Simulation summary

compound & symmetry & case & functional & formation energy [eV] \\
\hline
WZrSi & P31m, No. 157 & neutral missing silicon atom (next to 3 W and 6 Zr), 27-atom cell, from the pure elements & MACE-MPA-0 (machine-learned potential) & 3.9 \\